First-principles data

| Formula | System | Theory | Remark | Result |
|---|---|---|---|---|
| hydroxylated α-Al2O3(1-102) (4.1 terminal OH/nm², 4.1 bridging OH/nm²) | Al atom (in C2H6Al; bonded to 2 C, and to 2 O of the surface) of reacted AlMe3 (split into C2H6Al (on Al and O) and CH3 (on Al)), areal coverage of 0.82 per square nanometer | r²SCAN ΔSCF on r²SCAN+rVV10 geometries | not checked against measurements; other products may be lower | core-level Al 2p3/2 binding-energy shift (relative to Al bonded to 3 C in gaseous AlMe3) -0.26 eV; initial-state part of the Al 2p3/2 shift (relative to Al bonded to 3 C in gaseous AlMe3) 0.86 eV; final-state (screening) part of the Al 2p3/2 shift (relative to Al bonded to 3 C in gaseous AlMe3) -1.12 eV |
| AlN(0001) with a 3:4 ratio of adsorbed F to top-layer Al | surface Al atom (bonded to 3 N and F; 1.8 Å below the adsorbate-free surface's top heavy atom) beside intact adsorbed HCl, areal coverage of 1.00 per square nanometer | r²SCAN ΔSCF on r²SCAN+rVV10 geometries | its lab check passed, but had no case like this; the slab has an unscreened polarization field; the slab's own field lowers the top's lines by roughly 0.55 eV against the substrate's; at best metastable, as a reacted form is lower; a bond of the surface opens | core-level Al 2p3/2 binding-energy shift (relative to the substrate's own line) 1.10 eV; initial-state part of the Al 2p3/2 shift (relative to the substrate's own line) 0.83 eV |
| clean Ag(111) | Al atom (in C2H6Al; bonded to 2 C, and to 3 Ag of the surface) of the adsorbed product of the step AlMe3 → AlMe2* + Me*, areal coverage of 0.87 per square nanometer | PBEsol ΔSCF on r²SCAN+rVV10 geometries | not checked against measurements; the product may have lower forms | core-level Al 2p3/2 binding-energy shift (relative to Al bonded to 3 C in gaseous AlMe3, after adding the adsorbate-free surface's work function) -1.94 eV |
| clean, dimerized Si0.5Ge0.5(100) with p(2x2) dimer buckling | Al atom (bonded to 3 Cl, and to Ge of the surface) of intact adsorbed AlCl3, areal coverage of 0.82 per square nanometer | HSE06 ΔSCF on r²SCAN+rVV10 geometries | not checked against measurements; one random arrangement of the alloy | core-level Al 2p3/2 binding-energy shift (relative to Al bonded to 3 Cl in gaseous AlCl3) -3.28 eV |
| ZrO2(-111) (monoclinic, clean surface) | Al atom (bonded to O and 2 C, and to O of the surface) of intact adsorbed AlMe2(OiPr), areal coverage of 0.75 per square nanometer | r²SCAN ΔSCF on r²SCAN+rVV10 geometries | not checked against measurements | core-level Al 2p3/2 binding-energy shift (relative to Al bonded to O and 2 C in gaseous AlMe2(OiPr)) -1.13 eV; initial-state part of the Al 2p3/2 shift (relative to Al bonded to O and 2 C in gaseous AlMe2(OiPr)) 0.23 eV; final-state (screening) part of the Al 2p3/2 shift (relative to Al bonded to O and 2 C in gaseous AlMe2(OiPr)) -1.36 eV |